* monolayer SiGeSeTe adopting the SnS structure, with Si and Se located above Ge and Te, structure relaxed starting from a polar configuration: r²SCAN+rVV10 (remark: not checked against measurements; another form is lower than the polar one) in-plane lattice constant along armchair 4.679 Å, zigzag lattice constant 3.872 Å, vertical centre-to-centre distance between the highest and lowest atoms 2.60 Å, off-centre shift of the cations in the armchair direction 0.568 Å, electrostatic potential jump across the slab, top minus bottom vacuum -0.439 V
* Janus monolayer of SnS-type SnSiSe<sub>2</sub> with the SiSe half above and the SnSe half below, structure relaxed starting from a polar configuration: r²SCAN (remark: not checked against measurements; another form is lower than the polar one) in-plane lattice constant along armchair 4.949 Å, zigzag lattice constant 3.774 Å, vertical centre-to-centre distance between the highest and lowest atoms 2.76 Å, off-centre shift of the cations in the armchair direction 0.702 Å, electrostatic potential jump across the slab, top minus bottom vacuum -0.883 V